DFT results

Al3FeLa3Si2 (space group P31m), Ge atom occupying a Si lattice site, 1 out of 6 by HISS => density of states within about 0.4 eV of the Fermi energy 0.328 states/eV per atom
AgMgPdY (space group F-43m), (110) slab, slab thickness = 12.0 Å by r²SCAN+D3(BJ) => work function 3.4 eV
As2Co2Nd (space group I4/mmm) by PBEsol+DMFT (remark: 4f levels left out) => calculated band gap 0.0 eV
GaMnSi (space group I4/mmm) by DFT-HSE06 => density of states within about 0.2 eV of the Fermi energy 0.209 states/eV per atom
Nb2O11W2 (space group R-3m), freestanding sheet, number of layers: 2 by EV93 => IP 8.6 eV
CoIr (space group R-3m) by PET-OMat-S (machine-learned potential) => V/N 13 Å3/atom
Al3Co3HfRu3Zr2 (space group Imm2) by DFT-r2SCAN => density ρ 8.833 g/cm3, mean nearest-neighbour distance 2.650 Å, unit-cell edge length a 4.338 Å, b-axis length 13.02 Å, unit-cell edge length c 6.136 Å, average bond length from Hf to its 8 closest atoms 2.651 Å
NbW3 (space group Immm) by BLYP => density of states within about 0.4 eV of the Fermi energy 0.432 states/eV per atom